When Ga2AlP3 [I-4m2] is calculated with DFT-PBEsol, the V/N is 21 Å³ per atom. When MgCdIn4O8 [F-43m] is calculated with DFT-PBEsol, the V/N is 13 Å³ per atom.